Calculated properties

DFT-r2SCAN gives Rh5Ge3 (space group Pbam) a rise of the highest Raman-active line for 1% of linear compression of 5.20 cm⁻¹.
Boltzmann equation in r2SCAN gives RhIr3S6 (space group R3) (temperature: 300) a mean lattice thermal conductivity in r2SCAN at 300 K of 24.7 W/(m K), a lattice thermal conductivity in its worst direction at 300 K by the Boltzmann equation in r2SCAN of 24.13 W/(m K), a ratio of the best direction's lattice thermal conductivity to the worst's at 300 K by the Boltzmann equation in r2SCAN of 1.08, a mean width of the phonons, as a share of their frequency, at 300 K by the Boltzmann equation in r2SCAN of 0.34 % and a share of the lattice thermal conductivity that is tunnelling between modes at 300 K by the Boltzmann equation in r2SCAN of 0.32 %.
Boltzmann equation in r2SCAN+rVV10 predicts that Sr2Mg2Sb3 (space group C2/m) has a share of the lattice thermal conductivity that is tunnelling between modes at 300 K by the Boltzmann equation in r2SCAN of 5.79 %, a ratio of the best direction's lattice thermal conductivity to the worst's at 300 K by the Boltzmann equation in r2SCAN of 1.51, a lattice thermal conductivity in its worst direction at 300 K by the Boltzmann equation in r2SCAN of 1.74 W/(m K), a mean width of the phonons, as a share of their frequency, at 300 K by the Boltzmann equation in r2SCAN of 1.27 % and a mean lattice thermal conductivity at 300 K by the Boltzmann equation in r2SCAN of 2.18 W/(m K).
DFT-PBEsol predicts that ScC (space group Immm) has a shear modulus of 70 GPa and a Young's modulus of 179 GPa.
DFT-r2SCAN predicts that ZrAlAs (space group P4/nmm) has a formation energy of -0.70 eV per atom.
r2SCAN+rVV10 gives Cu2Se3 (space group Fdd2) a formation energy of -0.06 eV per atom.
Boltzmann equation in r2SCAN gives GaAlN2 (space group R3m) (temperature: 300, grain: 20) a mean lattice thermal conductivity at 300 K by the Boltzmann equation in r2SCAN of 152.11 W/(m K), a lattice thermal conductivity in its worst direction at 300 K by the Boltzmann equation in r2SCAN of 117.09 W/(m K), a ratio of the best direction's lattice thermal conductivity to the worst's at 300 K by the Boltzmann equation in r2SCAN of 1.45, a mean width of the phonons, as a share of their frequency, at 300 K by the Boltzmann equation in r2SCAN of 0.31 %, a share of the lattice thermal conductivity that is tunnelling between modes at 300 K by the Boltzmann equation in r2SCAN of 0.31 % and a mean lattice thermal conductivity in r2SCAN at 300 K in grains of 20 nm of 20.0 W/(m K).
DFT-r2SCAN predicts that BaSb2O6 (space group P-31m) (temperature: 300) has a lattice thermal conductivity along c at 300 K by the Boltzmann equation in r2SCAN of 3.94 W/(m K).
DFT-r2SCAN predicts that VCr (space group Fd-3m) (remark: the magnetic order is undecided) has a largest atomic moment of 1.18 μB, a magnetisation of 0.00 T, a size of the spin polarisation at Fermi level of 0.00 % and a lead of parallel spins over the best other order of -3 meV per magnetic atom.
r2SCAN+D4 predicts that ScSiTe (space group P4/nmm) has a bulk modulus of 67 GPa.
DFT-r2SCAN gives Ir2FeSn (space group P4/mmm) a largest atomic moment of 3.39 μB, a magnetisation of 0.00 T, a size of the spin polarisation at Fermi level of 0.00 % and a lead of parallel spins over the best other order of -69 meV per magnetic atom.
DFT-r2SCAN gives a (110)-oriented surface of MgZrRhGa (space group F-43m) a surface energy of 1.48 J/m².
rev-vdW-DF2 predicts that cubic Cs2NaSbCl6 has a volume of 31.0 Å³ per atom.
PBEsol, harmonic predicts that CaSm2Ni2 (space group R-3m) (element: Ca) has a lowest optical phonon at Γ (negative if imaginary) by PBEsol of 55 cm⁻¹, a highest phonon at Γ without the LO shift by PBEsol of 297 cm⁻¹, a lowest phonon among the waves that double the cell (negative if imaginary) by PBEsol of 17 cm⁻¹, a most imaginary phonon (negative, or 0 if there is none) by PBEsol of 0 cm⁻¹, a top of the phonon spectrum by PBEsol of 302 cm⁻¹ and a mean phonon frequency by PBEsol of 128 cm⁻¹.
DFT-r2SCAN gives AlN (space group Pmn2_1) a magnetic moment of 0.00 μB per atom.
HSE06+D3 gives CSe2 (space group Cmce) a volume of 27.7 Å³ per atom.